HSEsol gives the N5Sc4Ti (110) surface (I4/mmm) (d_slab = 8.8 Å) an average DOS within approximately ±0.2 eV of the Fermi level of 0.112 states/eV per atom.
MS-PBEl predicts that the (110) surface of Mg8Bi (I4/mmm) (13.7 Å film) has an electron work function of 3.7 eV.
HSE06 predicts that PtCu4 (I4/mmm) has an average DOS within approximately ±0.2 eV of the Fermi level of 0.242 states/eV per atom.
PET-OMat-S (machine-learned potential) gives Ba2Cd4GeLi4Si3 (Cm) an isotropic shear modulus μ (Hill approximation) of 25.69 GPa, a Young's modulus (Voigt–Reuss–Hill average) of 63.34 GPa, a largest normal-mode wavenumber at the simulation cell's Brillouin-zone center of 326.9 1/cm, a ΔE_mix vs. R-3m Li2BaCd2Ge2 and R-3m Li2BaCd2Si2 of 0.900 meV atom⁻¹, a Voigt-Reuss-Hill Poisson ratio ν_VRH of 0.233 and a speed of sound (longitudinal, polycrystalline) of 3.946 km/s.
OFR2 predicts that a neutral Sn vacancy defect (4-fold site) in AuSn3Sr2Zn4 (P-4m2) (30-atom simulation cell) has an average DOS within approximately ±0.4 eV of the Fermi level of 0.380 states/eV per atom.
LDA predicts that a two-dimensional structure of S2Se4Sn2Zr (C2/m) (1L) has an IP of 6.1 eV.
PBEsol gives Cu2HfSc3 (P4mm) a theoretical band gap of 0.0 eV.
PET-OMat-S (machine-learned potential) gives Sn3Ge2SiC2 (Pm) a ΔEf of 0.6 eV/atom.